Relaxed structures from a DFT study of interstitial B at the C core of the Frank partial of vacancy type in SiC (P63mc)

They can include metastable forms and reference structures, such as a clean host or a free molecule. Learned potentials proposed many of the starting structures, and made any amorphous part.

The defect in the dipole's cell (BC360Si360, charge -1), relaxed in r2SCAN:
721
Lattice="15.9459 -19.0004 0.0069 16.0182 19.0004 0.1043 0 0 12.3107" pbc="T T T"
C 15.935 -9.074 0.032
Si 19.471 -8.433 0.049
C 14.197 -6.489 0.048
C 10.733 -3.739 0.044
C 21.25 -8.992 0.052
C 19.48 -6.545 0.069
Si 15.982 -5.929 0.064
Si 21.235 -5.865 0.072
C 16.036 -4.059 0.095
C 21.254 -3.999 0.09
Si 17.799 -3.438 0.102
Si 12.572 -3.342 0.081
C 17.887 -1.565 0.139
C 12.792 -1.526 0.118
Si 11.112 -0.862 0.135
Si 16.147 -0.937 0.142
Si 21.363 -0.914 0.145
C 9.03 2.934 0.09
C 14.301 3.41 0.141
C 19.496 3.421 0.147
Si 10.764 3.774 0.122
Si 21.251 3.99 0.142
Si 16.037 4.055 0.138
C 10.703 5.625 0.1
Si 7.114 5.757 0.062
C 16.015 5.929 0.114
C 21.278 5.851 0.106
Si 12.466 6.382 0.106
Si 17.773 6.57 0.11
C 7.124 7.665 0.06
C 12.471 8.259 0.089
C 17.768 8.461 0.09
Si 10.66 8.683 0.08
Si 15.992 9.079 0.089
C 11.223 0.932 0.156
C 16.141 0.929 0.174
Si 9.444 1.151 0.245
Si 14.403 1.547 0.175
Si 19.544 1.55 0.211
C 21.281 0.916 0.296
C 25.259 0.461 1.345
C 4.476 -0.344 1.389
Si 0.782 0.32 1.442
Si 6.453 0.303 1.373
C 16.777 -16.754 1.483
C 18.616 -14.199 1.53
C 13.232 -14.038 1.507
Si 15.032 -13.489 1.521
C 15.041 -11.57 1.547
C 9.73 -11.099 1.524
Si 13.286 -10.823 1.541
C 7.943 -8.389 1.512
Si 11.514 -8.149 1.544
C 6.161 -5.676 1.496
Si 7.968 -5.211 1.492
C 8.009 -3.296 1.47
C 2.617 -2.903 1.464
Si 4.456 -2.295 1.456
Si 24.231 -1.104 1.537
C 30.883 -0.308 1.548
Si 27.185 0.53 1.483
C 6.317 2.357 1.492
Si 2.665 2.873 1.487
Si 20.406 -13.514 1.554
C 20.399 -11.581 1.576
Si 18.607 -10.995 1.565
C 18.596 -9.094 1.582
C 13.266 -8.932 1.557
C 23.923 -8.743 1.6
Si 16.829 -8.456 1.577
Si 22.116 -8.304 1.595
C 16.844 -6.567 1.6
C 22.117 -6.436 1.608
C 11.521 -6.271 1.562
Si 18.609 -5.936 1.61
Si 13.338 -5.832 1.59
Si 23.864 -5.711 1.599
C 18.649 -4.063 1.636
C 13.402 -3.983 1.63
C 23.844 -3.891 1.596
Si 15.186 -3.417 1.64
Si 20.399 -3.404 1.637
Si 9.865 -3.058 1.588
Si 25.497 -2.978 1.592
C 29.103 -2.935 1.57
C 10.184 -1.292 1.638
B 9.124 -0.175 1.627
C 27.364 2.52 1.567
Si 29.186 3.025 1.583
Si 8.044 3.314 1.624
Si 23.879 3.801 1.577
C 8.03 5.234 1.609
C 23.933 5.647 1.591
Si 25.754 6.004 1.606
Si 9.777 6.103 1.633
Si 15.128 6.535 1.649
Si 20.416 6.508 1.642
C 9.796 7.988 1.62
Si 7.98 8.377 1.602
C 15.124 8.422 1.63
C 20.417 8.389 1.624
Si 23.994 8.724 1.615
Si 13.33 8.943 1.626
Si 18.654 9.074 1.625
C 13.318 10.842 1.607
C 18.637 10.969 1.608
Si 11.509 11.298 1.6
Si 22.201 11.417 1.612
Si 16.855 11.632 1.607
C 11.493 13.213 1.589
C 16.833 13.553 1.589
Si 13.213 14.087 1.583
Si 18.632 14.174 1.59
Si 14.965 16.753 1.563
C 15.295 -1.554 1.683
C 20.498 -1.544 1.677
Si 13.564 -0.919 1.697
Si 18.739 -0.937 1.684
C 13.582 0.925 1.733
C 18.704 0.927 1.74
Si 16.966 1.561 1.715
C 11.681 3.326 1.684
C 16.901 3.438 1.681
C 22.094 3.36 1.685
Si 13.413 3.987 1.677
Si 18.645 4.055 1.681
C 13.375 5.842 1.65
C 18.643 5.93 1.653
Si 11.833 1.504 1.753
Si 22.171 1.515 1.874
C 7.974 0.132 2.454
Si 24.48 1.275 2.83
Si 3.543 0.293 2.95
C 14.036 -16.693 3.014
Si 15.871 -16.101 3.026
C 8.828 -5.957 3.042
Si 5.278 -4.978 3.028
C 5.278 -3.079 3.007
Si 7.1 -2.586 3.005
C 6.902 -0.729 2.971
C 1.692 -0.33 2.979
C 28.054 -0.271 3.045
C 3.575 2.233 3.024
Si 5.394 2.916 3.04
C 15.912 -14.174 3.056
Si 17.713 -13.558 3.072
Si 12.382 -13.298 3.05
C 17.716 -11.636 3.098
C 12.383 -11.385 3.075
Si 15.942 -10.97 3.091
Si 21.262 -10.883 3.123
Si 10.637 -10.569 3.066
C 15.935 -9.074 3.11
C 21.251 -8.993 3.13
C 10.599 -8.68 3.077
Si 14.177 -8.367 3.103
Si 19.472 -8.434 3.126
Si 24.797 -8.041 3.14
Si 8.843 -7.851 3.052
C 14.197 -6.489 3.126
C 19.481 -6.546 3.146
C 24.798 -6.169 3.137
Si 15.982 -5.929 3.142
Si 21.235 -5.865 3.149
Si 10.659 -5.582 3.107
Si 26.519 -5.27 3.134
Si 22.992 -3.317 3.134
C 26.491 -3.34 3.128
Si 28.154 -2.335 3.104
C 23.16 -1.42 3.108
Si 29.955 0.353 3.083
C 24.698 3.093 3.094
Si 26.544 3.324 3.116
C 5.377 4.886 3.092
C 26.601 5.246 3.141
Si 7.114 5.751 3.141
Si 23.076 6.33 3.142
C 7.125 7.661 3.14
C 10.662 10.564 3.141
C 15.971 10.977 3.148
Si 14.172 11.551 3.143
Si 19.525 11.573 3.149
C 14.14 13.491 3.126
C 19.5 13.477 3.133
Si 15.921 14.184 3.125
C 15.889 16.112 3.107
Si 17.713 16.745 3.102
C 16.035 -4.06 3.174
C 21.255 -3.999 3.168
C 10.712 -3.729 3.155
Si 17.797 -3.437 3.18
Si 12.546 -3.335 3.174
C 17.882 -1.564 3.218
C 12.691 -1.507 3.242
Si 16.141 -0.935 3.224
Si 21.364 -0.914 3.222
C 8.995 2.935 3.203
C 14.299 3.409 3.22
C 19.497 3.422 3.224
Si 10.732 3.764 3.212
Si 21.251 3.99 3.219
Si 16.035 4.055 3.216
C 10.694 5.62 3.181
C 16.013 5.929 3.192
C 21.278 5.85 3.183
Si 12.459 6.378 3.184
Si 17.772 6.57 3.188
C 23.076 8.203 3.152
C 12.469 8.256 3.167
C 17.768 8.461 3.169
Si 10.659 8.682 3.158
Si 21.32 8.955 3.16
Si 15.991 9.076 3.166
C 21.298 10.841 3.151
Si 10.964 -0.873 3.254
C 10.961 0.915 3.3
C 16.134 0.93 3.253
Si 14.394 1.548 3.258
Si 19.546 1.551 3.288
C 21.282 0.916 3.373
Si 9.098 1.104 3.505
Si 6.172 0.15 4.436
C 25.261 0.46 4.422
C 7.98 -3.362 4.548
C 2.591 -2.924 4.547
Si 4.411 -2.34 4.533
C 4.367 -0.393 4.517
Si 0.773 0.319 4.525
C 16.773 -16.756 4.563
C 18.614 -14.2 4.609
C 13.232 -14.039 4.585
Si 15.031 -13.49 4.598
Si 20.404 -13.514 4.634
C 15.041 -11.571 4.625
C 9.73 -11.101 4.602
Si 18.606 -10.995 4.643
Si 13.286 -10.824 4.618
C 13.266 -8.933 4.635
C 7.942 -8.392 4.591
Si 11.513 -8.151 4.623
C 11.521 -6.273 4.643
C 6.151 -5.693 4.573
Si 7.961 -5.245 4.575
C 29.102 -2.936 4.649
Si 24.233 -1.104 4.614
C 30.878 -0.31 4.629
Si 27.185 0.53 4.561
C 6.318 2.274 4.575
C 27.364 2.52 4.645
Si 2.659 2.872 4.566
Si 14.962 16.751 4.643
C 20.398 -11.582 4.656
C 18.597 -9.095 4.659
C 23.923 -8.745 4.678
Si 16.829 -8.457 4.655
Si 22.117 -8.305 4.673
C 16.845 -6.568 4.677
C 22.117 -6.436 4.685
Si 18.61 -5.937 4.687
Si 13.339 -5.832 4.667
Si 23.865 -5.711 4.676
C 18.65 -4.064 4.712
C 13.4 -3.984 4.706
C 23.845 -3.891 4.673
Si 15.183 -3.417 4.716
Si 20.399 -3.404 4.714
Si 9.797 -3.02 4.684
Si 25.498 -2.979 4.669
Si 29.186 3.025 4.661
Si 8.022 3.321 4.716
Si 23.879 3.801 4.654
C 8.019 5.235 4.7
C 23.934 5.646 4.669
C 13.372 5.84 4.727
C 18.643 5.931 4.731
Si 25.755 6.003 4.684
Si 9.773 6.1 4.714
Si 15.125 6.534 4.727
Si 20.417 6.508 4.72
C 9.795 7.985 4.7
Si 7.979 8.376 4.681
C 15.123 8.421 4.709
C 20.417 8.388 4.704
Si 23.994 8.722 4.693
Si 13.329 8.941 4.704
Si 18.653 9.072 4.706
C 13.317 10.84 4.685
C 18.635 10.966 4.693
Si 11.509 11.297 4.678
Si 22.195 11.408 4.692
Si 16.851 11.627 4.686
C 11.492 13.212 4.667
C 16.825 13.545 4.67
Si 13.212 14.085 4.662
Si 18.62 14.158 4.667
C 15.28 -1.552 4.757
C 20.498 -1.544 4.754
C 9.917 -1.182 4.834
Si 13.547 -0.917 4.773
Si 18.739 -0.937 4.76
C 13.55 0.927 4.791
C 18.705 0.928 4.815
Si 11.794 1.498 4.821
Si 16.966 1.563 4.788
C 11.677 3.319 4.755
C 16.902 3.439 4.757
C 22.095 3.36 4.762
Si 13.409 3.986 4.752
Si 18.646 4.056 4.758
Si 22.174 1.515 4.95
C 8.736 -0.071 5.161
C 7.243 -0.549 5.779
Si 24.481 1.275 5.907
Si 7.165 -2.515 6.027
C 14.035 -16.693 6.093
Si 15.87 -16.1 6.106
C 15.91 -14.173 6.134
Si 17.711 -13.558 6.149
Si 12.382 -13.299 6.128
Si 10.637 -10.571 6.144
Si 8.845 -7.855 6.132
C 8.832 -5.963 6.121
Si 5.304 -4.956 6.104
C 5.328 -3.018 6.078
C 1.676 -0.332 6.071
C 28.053 -0.272 6.124
Si 3.509 0.291 6.055
C 3.569 2.231 6.104
Si 5.394 2.903 6.119
C 17.715 -11.636 6.176
C 12.383 -11.386 6.153
Si 15.941 -10.97 6.169
Si 21.261 -10.881 6.202
C 15.935 -9.075 6.187
C 21.251 -8.992 6.207
C 10.599 -8.683 6.156
Si 14.178 -8.367 6.18
Si 19.472 -8.434 6.203
Si 24.797 -8.04 6.217
C 14.198 -6.49 6.202
C 19.482 -6.546 6.223
C 24.798 -6.169 6.215
Si 15.983 -5.93 6.218
Si 21.236 -5.865 6.226
Si 10.658 -5.574 6.178
Si 26.519 -5.27 6.212
C 16.036 -4.06 6.248
C 21.256 -3.999 6.244
C 10.705 -3.71 6.22
Si 12.545 -3.335 6.246
Si 22.993 -3.317 6.211
C 26.491 -3.34 6.206
Si 28.154 -2.335 6.183
C 23.162 -1.421 6.184
Si 29.953 0.353 6.164
C 24.698 3.093 6.172
Si 26.544 3.324 6.194
C 5.376 4.875 6.167
C 26.601 5.246 6.219
Si 7.11 5.753 6.224
Si 23.076 6.33 6.22
C 7.123 7.662 6.221
C 23.077 8.203 6.231
C 12.467 8.253 6.245
C 17.768 8.46 6.249
Si 10.658 8.681 6.236
Si 21.32 8.954 6.24
Si 15.991 9.076 6.245
C 10.662 10.564 6.219
C 21.3 10.84 6.233
C 15.97 10.978 6.229
Si 14.171 11.55 6.221
Si 19.533 11.582 6.227
C 14.139 13.49 6.205
C 19.518 13.498 6.21
Si 15.919 14.183 6.205
C 15.886 16.111 6.188
Si 17.707 16.743 6.187
Si 17.798 -3.437 6.256
C 17.881 -1.564 6.291
C 12.686 -1.509 6.313
Si 10.965 -0.869 6.341
Si 16.139 -0.934 6.294
Si 21.367 -0.914 6.298
C 16.129 0.932 6.319
Si 14.386 1.55 6.32
C 8.986 2.867 6.274
C 14.299 3.411 6.292
C 19.499 3.422 6.3
Si 10.732 3.743 6.287
Si 21.253 3.991 6.297
Si 16.036 4.056 6.29
C 10.688 5.605 6.258
C 16.013 5.929 6.269
C 21.278 5.851 6.261
Si 12.457 6.374 6.262
Si 17.772 6.57 6.267
C 11.043 0.921 6.403
C 21.286 0.916 6.449
Si 19.551 1.552 6.362
Si 9.22 1.02 6.559
Si 6.359 0.229 7.427
C 4.482 -0.358 7.544
C 25.259 0.461 7.5
C 16.773 -16.754 7.643
C 6.162 -5.677 7.649
Si 7.969 -5.224 7.641
C 7.996 -3.321 7.601
C 2.618 -2.904 7.621
Si 4.45 -2.306 7.606
Si 0.77 0.321 7.61
Si 27.183 0.53 7.639
Si 2.659 2.876 7.646
C 18.612 -14.199 7.687
C 13.231 -14.038 7.663
Si 15.03 -13.489 7.676
Si 20.403 -13.517 7.71
C 15.04 -11.57 7.702
C 20.398 -11.584 7.732
C 9.73 -11.101 7.679
Si 18.605 -10.996 7.72
Si 13.285 -10.823 7.696
C 18.597 -9.095 7.737
C 13.265 -8.932 7.712
Si 16.829 -8.457 7.732
C 7.943 -8.39 7.67
Si 11.513 -8.148 7.699
C 11.522 -6.267 7.715
Si 13.341 -5.832 7.742
Si 25.497 -2.978 7.747
C 29.102 -2.935 7.728
Si 24.232 -1.104 7.692
C 30.877 -0.308 7.711
C 6.345 2.29 7.653
C 27.363 2.52 7.723
Si 29.185 3.025 7.74
Si 23.879 3.801 7.732
C 23.933 5.646 7.747
C 11.492 13.213 7.745
C 16.835 13.554 7.747
Si 13.213 14.087 7.74
Si 18.634 14.173 7.745
Si 14.963 16.753 7.724
C 23.924 -8.743 7.755
Si 22.117 -8.303 7.75
C 16.846 -6.569 7.753
C 22.117 -6.435 7.763
Si 18.611 -5.937 7.764
Si 23.864 -5.711 7.754
C 18.652 -4.064 7.787
C 13.403 -3.983 7.778
C 23.844 -3.89 7.751
Si 15.187 -3.418 7.79
Si 20.401 -3.404 7.79
Si 9.818 -3.01 7.764
C 15.288 -1.554 7.828
C 20.502 -1.544 7.828
Si 13.558 -0.914 7.843
Si 18.745 -0.937 7.831
Si 8.037 3.309 7.787
C 11.688 3.326 7.831
C 16.905 3.44 7.83
C 22.094 3.36 7.841
Si 13.417 3.992 7.827
Si 18.648 4.056 7.834
C 8.026 5.224 7.772
C 13.375 5.843 7.804
C 18.645 5.931 7.808
Si 25.754 6.003 7.762
Si 9.775 6.098 7.79
Si 15.128 6.537 7.804
Si 20.417 6.509 7.798
C 9.795 7.984 7.776
Si 7.979 8.378 7.758
C 15.123 8.422 7.787
C 20.418 8.39 7.783
Si 23.993 8.723 7.772
Si 13.329 8.94 7.781
Si 18.655 9.077 7.783
C 13.317 10.84 7.763
C 18.639 10.974 7.77
Si 11.509 11.298 7.756
Si 22.2 11.415 7.769
Si 16.856 11.633 7.764
C 9.956 -1.177 7.924
C 13.584 0.929 7.87
C 18.711 0.928 7.885
Si 11.842 1.51 7.909
Si 16.975 1.563 7.854
Si 22.172 1.515 8.03
C 8.774 -0.07 8.209
C 7.291 -0.554 8.812
Si 24.479 1.276 8.986
Si 7.186 -2.503 9.098
C 1.714 -0.324 9.136
Si 3.572 0.305 9.113
C 14.035 -16.692 9.171
Si 15.869 -16.098 9.184
C 15.91 -14.172 9.212
Si 17.71 -13.556 9.227
Si 12.381 -13.298 9.206
C 12.383 -11.385 9.231
Si 15.941 -10.97 9.246
Si 10.636 -10.57 9.221
C 10.599 -8.681 9.231
Si 8.846 -7.847 9.208
C 8.834 -5.948 9.194
Si 5.313 -4.942 9.182
C 5.347 -3.001 9.154
C 28.052 -0.271 9.202
Si 29.952 0.355 9.242
C 3.585 2.24 9.177
Si 5.407 2.911 9.201
C 5.38 4.88 9.241
C 17.714 -11.635 9.253
Si 21.261 -10.88 9.277
C 15.935 -9.074 9.264
C 21.25 -8.991 9.284
Si 14.179 -8.368 9.256
Si 19.471 -8.433 9.281
Si 24.797 -8.039 9.295
C 14.2 -6.492 9.277
C 19.48 -6.545 9.301
C 24.798 -6.168 9.293
Si 15.984 -5.931 9.294
Si 21.235 -5.865 9.305
Si 10.664 -5.57 9.254
Si 26.519 -5.269 9.29
C 16.04 -4.062 9.322
C 21.255 -3.999 9.322
C 10.719 -3.707 9.295
Si 17.802 -3.438 9.331
Si 12.558 -3.335 9.321
Si 22.992 -3.316 9.289
C 26.49 -3.34 9.284
Si 28.153 -2.334 9.261
C 23.16 -1.42 9.263
C 9.001 2.868 9.346
C 24.698 3.093 9.25
Si 26.543 3.325 9.272
C 26.601 5.247 9.297
C 10.692 5.61 9.334
Si 7.113 5.756 9.295
C 16.018 5.932 9.346
C 21.278 5.851 9.339
Si 23.076 6.33 9.298
Si 12.461 6.377 9.339
Si 17.775 6.573 9.343
C 7.123 7.663 9.293
C 23.076 8.204 9.309
C 12.468 8.255 9.323
C 17.77 8.464 9.325
Si 10.659 8.682 9.313
Si 21.321 8.958 9.318
Si 15.993 9.079 9.322
C 10.662 10.564 9.296
C 21.303 10.848 9.31
C 15.973 10.982 9.305
Si 14.173 11.553 9.298
Si 19.537 11.589 9.305
C 14.144 13.494 9.282
C 19.527 13.508 9.288
Si 15.926 14.189 9.282
C 15.898 16.117 9.264
Si 17.726 16.753 9.263
C 17.895 -1.566 9.363
C 12.714 -1.51 9.385
Si 11.004 -0.861 9.422
Si 16.16 -0.935 9.362
Si 21.364 -0.914 9.376
C 16.161 0.93 9.388
Si 14.433 1.555 9.386
Si 19.545 1.551 9.441
C 14.311 3.415 9.365
C 19.496 3.421 9.379
Si 10.745 3.75 9.361
Si 21.251 3.99 9.375
Si 16.044 4.059 9.366
C 11.076 0.929 9.471
C 21.281 0.916 9.528
Si 9.249 1.025 9.618
Si 6.382 0.237 10.521
C 4.504 -0.35 10.621
C 25.258 0.461 10.578
C 16.777 -16.751 10.716
C 13.231 -14.038 10.741
C 7.944 -8.385 10.746
C 6.167 -5.668 10.728
Si 7.974 -5.213 10.72
C 8.01 -3.308 10.68
C 2.629 -2.898 10.699
Si 4.466 -2.296 10.687
Si 0.786 0.323 10.68
Si 27.183 0.531 10.717
C 6.358 2.304 10.734
Si 2.663 2.877 10.721
C 18.614 -14.197 10.762
Si 15.031 -13.489 10.754
Si 20.403 -13.508 10.785
C 15.041 -11.57 10.78
C 20.397 -11.578 10.806
C 9.73 -11.099 10.757
Si 18.605 -10.993 10.797
Si 13.286 -10.823 10.773
C 18.596 -9.093 10.814
C 13.267 -8.933 10.789
C 23.923 -8.743 10.832
Si 16.828 -8.456 10.81
Si 22.116 -8.303 10.828
Si 11.515 -8.152 10.774
C 16.844 -6.567 10.833
C 22.116 -6.435 10.841
C 11.526 -6.276 10.786
Si 18.61 -5.936 10.843
Si 13.344 -5.836 10.817
Si 23.864 -5.711 10.832
C 13.414 -3.991 10.85
C 23.843 -3.89 10.829
Si 9.834 -3.005 10.84
Si 25.496 -2.978 10.825
C 29.105 -2.934 10.804
Si 24.231 -1.104 10.77
C 30.884 -0.306 10.782
C 27.363 2.521 10.801
Si 29.185 3.026 10.817
Si 23.878 3.801 10.81
C 8.027 5.238 10.842
C 23.933 5.647 10.825
Si 25.754 6.004 10.84
Si 7.98 8.378 10.835
Si 23.994 8.726 10.849
C 13.318 10.842 10.839
C 18.641 10.977 10.846
Si 11.509 11.298 10.833
Si 22.202 11.422 10.846
Si 16.857 11.635 10.841
C 11.493 13.214 10.822
C 16.839 13.557 10.824
Si 13.214 14.088 10.817
Si 18.64 14.179 10.824
Si 14.968 16.756 10.798
C 18.65 -4.063 10.867
Si 15.197 -3.42 10.865
Si 20.399 -3.404 10.869
C 15.325 -1.559 10.895
C 20.499 -1.544 10.909
Si 13.61 -0.914 10.901
Si 18.741 -0.938 10.914
C 13.648 0.929 10.92
Si 11.929 1.528 10.941
Si 16.969 1.56 10.942
Si 8.049 3.331 10.853
C 11.708 3.339 10.9
C 16.902 3.438 10.912
C 22.094 3.359 10.918
Si 13.431 4 10.902
Si 18.646 4.055 10.914
C 13.383 5.85 10.881
C 18.644 5.931 10.886
Si 9.778 6.104 10.866
Si 15.132 6.54 10.881
Si 20.417 6.509 10.876
C 9.796 7.988 10.853
C 15.126 8.425 10.863
C 20.418 8.391 10.859
Si 13.33 8.943 10.858
Si 18.656 9.079 10.861
C 9.995 -1.169 10.989
C 18.706 0.927 10.97
Si 22.17 1.514 11.108
C 8.818 -0.054 11.249
C 7.331 -0.545 11.899
Si 24.479 1.275 12.064
C 14.037 -16.692 12.247
C 5.355 -2.992 12.235
Si 7.197 -2.483 12.186
C 1.709 -0.323 12.206
Si 3.573 0.307 12.193
C 3.581 2.244 12.248
Si 15.872 -16.099 12.26
C 15.912 -14.172 12.289
Si 17.713 -13.557 12.305
Si 12.382 -13.298 12.284
C 17.716 -11.635 12.331
C 12.383 -11.384 12.308
Si 15.942 -10.97 12.324
Si 10.636 -10.568 12.299
C 10.6 -8.678 12.309
Si 14.178 -8.367 12.336
Si 8.845 -7.845 12.286
C 8.833 -5.946 12.274
Si 10.669 -5.585 12.323
Si 5.316 -4.935 12.262
Si 28.155 -2.334 12.337
C 23.159 -1.42 12.341
C 28.054 -0.271 12.278
Si 29.956 0.355 12.316
Si 5.395 2.93 12.276
C 24.698 3.093 12.328
Si 26.543 3.325 12.349
C 5.377 4.894 12.311
C 15.897 16.117 12.34
Si 17.725 16.754 12.338
Si 21.261 -10.881 12.355
Si 24.797 -8.04 12.372
C 24.798 -6.169 12.37
Si 26.519 -5.269 12.367
Si 22.992 -3.316 12.367
C 26.491 -3.34 12.361
C 26.601 5.247 12.374
Si 23.076 6.331 12.375
C 23.077 8.204 12.385
Si 21.321 8.958 12.394
C 10.662 10.565 12.373
C 21.303 10.847 12.385
C 15.972 10.981 12.381
Si 14.173 11.553 12.375
Si 19.538 11.59 12.383
C 14.143 13.494 12.358
C 19.528 13.51 12.367
Si 15.925 14.189 12.358
